DFT (PBEsol) predicts that the (10-10) Hf₃Pt₂NiAl₃ surface in P-62m (6.1 Å slab) has an E_vac − EF of 4.10 eV.